At the transition-state theory on HSE06-D3(BJ)//r2SCAN+rVV10 level, the reaction O-H* + Hf(NMe2)4 → O-Hf(NMe2)3* + HNMe2 (Hf(NMe2)4 = tetrakis(dimethylamido)hafnium) at a full inhibitor layer of butanal (bound by butanal + H* → C4H9O*; 3.0 per nm²), less one molecule per cell, on hydroxylated monoclinic ZrO2(-111), with 4.5 bridging OH per nm² (1.33 nm² cell, gas at 10 Pa) (remark: not checked against measurements; an unconfirmed saddle; with estimated vibrations) shows an Arrhenius activation energy Ea with the adsorbed state as initial state, T = 250 °C of 0.43 eV, a log10 of the first-order rate constant for reaction of the adsorbed species, in s⁻¹, at 250 °C of 9.0, a log10 of the reverse rate constant in s⁻¹ at 250 °C of 10.5 and a decadic logarithm of the reaction probability per incident molecule at 250 °C of 0.0. According to r2SCAN+rVV10, Yb-doped polar orthorhombic HfO2 (Pca2₁) with Yb on 6.25% of cation sites and charge-compensating vacancies on 1.56% of O sites (stress-free, Hf30Yb2O63 SQS supercell, one configuration) has an ECN of Yb of 6.3, a mean bond length around Yb of 2.226 Å, an ECN of Hf of 6.7, a mean bond length around Hf of 2.129 Å, an ECN of O of 3.4 and a mean bond length around O of 2.132 Å. At the ωB97X-D3(BJ) level, the gas-phase conversion of Rh(CH2CHCH2)3 to Rh(CH2CHCH2)2(OOH) via protonolysis by H2O2 with release of CH3CHCH2 shows a Rh–O internuclear separation for the new bond in the first-listed product of 2.04 Å, a MBO of the newly formed Rh–O bond in product 1 of 0.84, a Hirshfeld charge of Rh in the first product of 0.42 e, a length of the new hydrogen–carbon bond in the second reaction product of 1.10 Å and a H–C Mayer bond order in the second product (new bond) of 0.96. According to B3LYP-D4/C-PCM with 12 explicit outer waters, [Al(H2NSO3)(H2O)5]²⁺ in aqueous solution (octahedral, singlet, ligand bound by 1 sulfuryl O; ligand, in any protonation state: sulfamate) has a mean bond length from Al to the ligand's sulfuryl O of 1.917 Å, a mean Al–O(water) bond distance of 1.903 Å, a nHB donated to outer-shell waters of 9 and a number of hydrogen bonds accepted from outer-sphere water molecules of 1. At the LDA level, the RP-type layered perovskite Ca3Ti2O7 ((001) film at +2% biaxial strain, space group Cmc21, the ideal Ruddlesden-Popper cell's axes a ≤ b) (remark: the same calculation in r2SCAN+rVV10 missed its lab check; the cell is polar, so this may be a frozen ferroelectric's response; r2SCAN+rVV10 missed a lab check of how strain shifts anatase's soft mode) shows a soft-mode frequency ωs in the a direction of 143 1/cm, an ω_soft (E ∥ b) of 143 1/cm, a soft-mode frequency (E ∥ c) of 211 1/cm, a soft-mode share of the a-axis lattice permittivity of 0.29, a soft-mode fraction of the ionic dielectric tensor component ε_ion,bb of 0.29 and a ratio of the soft-mode dielectric strength to the ionic permittivity along c of 0.11. According to rev-vdW-DF2//r2SCAN+rVV10, the reaction Ru(tmm)(CO)3 → Ru(tmm)(CO)2* + CO (Ru(tmm)(CO)3 = tricarbonyl(trimethylenemethane)ruthenium) at a full inhibitor layer of butanethiol (bound by BuSH + OH* → C4H9S* + H2O; 3.8 per nm²) on amorphous RuO2 film on Ru(0001) bearing 3.8 OH/nm² (model of the native oxide on Ru) (cell footprint 1.57 nm²) (remark: not checked against measurements; its electronic state is in doubt; one patch of a glass that a learned potential made; other bonds change too) has an energy of the separated products relative to the separated reactants of 2.05 eV. At the HSE06 on r2SCAN geometries level, an O atom (bonded to 1 In, 1 Ga and 1 Zn at 1.82 to 2.11 Å) (the higher in coupling of 2 such) in amorphous InGaZnO4 of low density (5.24 g/cm³) (defect-free, quenched sample 1) (remark: such values missed their lab check; a learned potential made the glass) shows a ¹⁷O quadrupole coupling constant (C_Q) of 5.00 MHz. At the r2SCAN+rVV10 level, the band of the umbrella of CH3 bonded to Si (6 modes per cell) on amorphous SiO2 with 4.1 Si-CH3 per nm² (cell covering 1.5 square nanometres) (remark: such values missed their lab check in r2SCAN+rVV10; one small patch, and a learned potential made the glass) shows a minimum harmonic wavenumber among the band's modes of 1260 1/cm, an upper end of the band's harmonic frequency range of 1287 1/cm, a vibrational wavenumber (harmonic, probing field normal to the surface) of 1283 1/cm and a harmonic IR band position for light polarized parallel to the surface of 1273 1/cm. At the scalar-relativistic LDA level, a pair of neutral Li and Pb atoms in vacuum (lowest-energy electronic solution found, vs. two non-interacting atoms) (remark: not checked against measurements) shows a two-body interaction energy at 0.125 Å separation of 10059.8 eV, a two-body interaction energy at 0.15 Å separation of 7136.0 eV, a two-body interaction energy at 0.2 Å separation of 3972.3 eV, a two-body interaction energy at 0.25 Å separation of 2463.2 eV, a two-body interaction energy at 0.3 Å separation of 1634.3 eV and a two-body interaction energy at 0.35 Å separation of 1124.5 eV. According to r2SCAN+rVV10, hexafluorobutadiene adsorbed on fluorinated monoclinic HfO2(-111), with 18.3 F per nm² (associative (non-dissociative) adsorption at 0.76 nm⁻²) (remark: not checked against measurements; the surface is metastable, as it has a lower form) has an Ead (negative values indicate attraction to the surface) of -0.65 eV. At the r2SCAN+rVV10 level, (Sr, Ti)-codoped w-GaN with Sr on 4.17% and Ti on 4.17% of cation sites (stress-free, Ga44Sr2Ti2N48 SQS supercell, one configuration) shows a mean BEC of N perpendicular to c of -2.68 e and a mean Z*∥(N), parallel to c of -2.83 e. At the LDA level, (In, Lu)-codoped w-AlN with In on 8.33% and Lu on 8.33% of cation sites (zero stress, one Al40In4Lu4N48 special quasirandom structure (SQS), single-domain) (remark: not checked against measurements) shows a 33 component of the piezoelectric stress tensor e of 1.67 C m⁻², a 31 component of the piezoelectric stress tensor e of -0.67 C m⁻², a 15 component of the piezoelectric stress tensor e of -0.37 C m⁻² and an e31,f piezoelectric coefficient of a substrate-clamped film of -1.28 C m⁻².